Simulation summary

When triclinic C₁₂H₁₁N₃O₃ [P1̄] is calculated with r2SCAN+rVV10, the volume is 9.1 Å³/atom. We ran r²SCAN on orthorhombic PtAc₄LiO₈ [Cmmm] and found that its volume is 16.1 Å³/atom. When orthorhombic NiPr₃ [Pnma] is calculated with r²SCAN, the volume is 29.6 Å³/atom. When monoclinic Pt₂Rh₂NiCo₄ [C2/m] is calculated with r²SCAN, the volume is 12.8 Å³/atom. When orthorhombic FrPH₂ [Pmmn] is calculated with r2SCAN+rVV10, the volume is 27.0 Å³/atom. When tetragonal Zn₂Pd₅MgCa₂ [P4/mbm] is calculated with r²SCAN, the volume is 17.6 Å³/atom. We ran r²SCAN on orthorhombic SnPd₄Te [Cmcm] and found that its volume is 17.9 Å³/atom. When tetragonal GaNi₂Zr₂Sb [I4̄2d] is calculated with r²SCAN, the volume is 18.0 Å³/atom. When tetragonal SnRu₂Sc [P4/mmm] is calculated with r²SCAN, the volume is 16.2 Å³/atom. When triclinic C₁₃H₁₃NO₂S [P1̄] is calculated with r2SCAN+rVV10, the volume is 9.6 Å³/atom. We ran r²SCAN on tetragonal Mg₂Rb₂HF₅ [P4/mmm] and found that its volume is 13.4 Å³/atom. When Ba2Rh5B4 [Fmmm] is calculated with r²SCAN, the volume is 15.1 Å³/atom. We ran r2SCAN+rVV10 on triclinic C₂₀H₁₇GeN [P1̄] and found that its volume is 9.9 Å³/atom. We ran r2SCAN+U on monoclinic Ga₃FeCa₄O₁₀ [P2₁/c] and found that its volume is 12.2 Å³/atom. When tetragonal ordered ScAs₀.₂P₀.₈ [I4/m] is calculated with r²SCAN, the volume is 19.1 Å³/atom. We ran r2SCAN+U on trigonal NpAg₂K₃Cl₉ [P3̄m1] and found that its volume is 30.3 Å³/atom. When AuRhTe2 [R-3m] is calculated with r2SCAN+rVV10, the volume is 26.5 Å³/atom. We ran r²SCAN on monoclinic NiFe₂Zr₈ [C2/m] and found that its volume is 19.6 Å³/atom. We ran r2SCAN+U on monoclinic NbMnO₄ [Pm] and found that its volume is 11.8 Å³/atom. When triclinic Mn₂Ag₁₄Te₉ [P1̄] is calculated with r2SCAN+rVV10, the volume is 25.2 Å³/atom. We ran r²SCAN on KReF6 [R-3m] and found that its volume is 15.2 Å³/atom. We ran r2SCAN+rVV10 on monoclinic PaEr₂Rb₂S₆ [C2/m] and found that its volume is 29.1 Å³/atom. We ran r2SCAN+rVV10 on rhombohedral HgAg₃K₃Br₈ [R3̄m] and found that its volume is 29.9 Å³/atom. We ran r²SCAN on tetragonal Ru₄ThB₄ [I4₁/acd] and found that its volume is 11.9 Å³/atom. We ran r²SCAN on Sc3MgC4 [Immm] and found that its volume is 12.1 Å³/atom. We ran r2SCAN+U on rhombohedral GaCoYbO₄ [R3m] and found that its volume is 12.0 Å³/atom. We ran r²SCAN on orthorhombic Rh₃NiAs₂ [Ibam] and found that its volume is 14.0 Å³/atom. We ran r²SCAN on monoclinic HfAgKSeS₂ [P2₁/m] and found that its volume is 24.1 Å³/atom. We ran r2SCAN+rVV10 on Hg3ZnTe4 [I-42m] and found that its volume is 32.9 Å³/atom. When SrLaZn10 [Pmmm] is calculated with r²SCAN, the volume is 18.0 Å³/atom. When Au4InSn2Bi [I4/mmm] is calculated with r²SCAN, the volume is 23.6 Å³/atom. When trigonal MoVP₂ [P3̄m1] is calculated with r²SCAN, the volume is 13.8 Å³/atom.